RhPt$_2$Zn (Cmmm, orthorhombic), V$_\text{Pt}^{0}$ defect, 32-atom cell, from the pure elements / DFT-PBEsol / formation energy 2.06 eV
BaSr2Sc2O6 (I4/mmm), neutral Sc-on-Sr antisite, 33-atom cell, from the pure elements / MACE-MPA-0 (machine-learned potential) / formation energy -0.12 eV
Sr$_3$AlO (Pm$\bar{3}$m, cubic), V$_\text{Al}^{0}$ defect, 40-atom cell, from the pure elements / DFT (r2SCAN) / formation energy 0.78 eV
Ir$_3$B$_2$ (Fdd2, orthorhombic), N$_\text{i}^{0}$ defect, 30-atom cell, B-rich / rev-vdW-DF2 (remark: doubtful: it includes the strain energy of another functional's geometry) / formation energy 2.78 eV